- Na2BeSiSe4 (C2), (011) surface: r²SCAN (remark: perhaps lowered by a distortion) surface formation energy 0.4 J m-2
- ordered In0.25Ga0.75Te (P3m1), (11-20) slab: r2SCAN+rVV10 surface formation energy 0.7 J m-2
- Bi2Se3 (P63mc), (10-10) slab: r2SCAN+rVV10 surface formation energy 0.6 J m-2
- LiPtZn2 (Fm-3m), (331) surface: r2SCAN+rVV10 surface formation energy 1.4 J m-2
- BiRu2O6 (P-31m), (10-11) surface: r2SCAN+rVV10 surface formation energy 1.0 J m-2
- Ti2Be3Ga (P63/mmc), (0001) slab: r²SCAN surface formation energy 2.2 J m-2
- CaZnOS (P63mc), (10-10) slab: r²SCAN surface formation energy 0.7 J m-2
- Li4Ir3Al5 (Imm2), (132) slab: r²SCAN surface formation energy 1.4 J m-2
- CuReO4 (Fd-3m), (110) slab: r2SCAN+U+rVV10 surface formation energy 0.3 J m-2
- UHf3C4 (Pm-3m), (100) surface: PBEsol surface formation energy 1.7 J m-2
- Cs4MgCd5Te8 (I222), (001) surface: r2SCAN+rVV10 surface formation energy 0.3 J m-2
- Ba31CaTi7SiN32 (P1), (110) slab: r²SCAN (remark: may be polar) surface formation energy 0.7 J m-2
- UCo2B2 (I4/mmm), (114) surface, no spin: PBEsol surface formation energy 2.6 J m-2
- SrNbON (P63mc), (0001) slab: r²SCAN (remark: may be polar) surface formation energy 1.0 J m-2
- CsNO3 (Pnma), (210) slab: r2SCAN+rVV10 surface formation energy 0.3 J m-2
- D019 Fe3Ge, (10-10) slab: r²SCAN surface formation energy 1.5 J m-2
- Ir2Ge5 (C2/c), (20-1) slab: r²SCAN surface formation energy 1.0 J m-2
- KCuAu4 (Cmmm), (100) surface: r²SCAN surface formation energy 0.8 J m-2
- Na2ReO4 (I4/mmm), (101) slab: r²SCAN (remark: perhaps lowered by a distortion) surface formation energy 0.7 J m-2
- Zr2TaWC4 (P63/mmc), (10-13) slab: r²SCAN surface formation energy 2.7 J m-2
- PbSn3Nb4O12F4 (P1), (100) slab: r2SCAN+rVV10 surface formation energy 0.3 J m-2
- Sc2Ga4O9 (C2/m), (100) surface: r²SCAN surface formation energy 0.8 J m-2
- Zr2S (Pnma), (801) slab: r2SCAN+rVV10 surface formation energy 1.8 J m-2
- Na8CaZnW2N8 (C2), (11-1) slab: r²SCAN (remark: may be polar) surface formation energy 0.7 J m-2
- AgAuSe (C2/m), (310) slab: r²SCAN surface formation energy 0.4 J m-2
- Hf3Re2N (P4132), (210) surface: r²SCAN surface formation energy 2.5 J m-2
- PdAl3 (P63/mmc), (11-26) surface: PBEsol (remark: perhaps lowered by a distortion) surface formation energy 0.7 J m-2
- Lu3As5O12 (R3), (11-20) surface, another cut: r²SCAN (remark: may be polar) surface formation energy 0.9 J m-2
- Ni2PtSi6 (C2/c), (33-1) slab, no spin: r²SCAN surface formation energy 1.1 J m-2
- BaTa2O6 (Fm-3m), (311) slab: r²SCAN (remark: perhaps lowered by a distortion) surface formation energy 1.8 J m-2
- Ba3Ca3CuSb2 (P-62m), (21-30) surface: r²SCAN (remark: perhaps lowered by a distortion) surface formation energy 0.6 J m-2
- Y3InO6 (R-3), (12-32) slab: r²SCAN surface formation energy 1.5 J m-2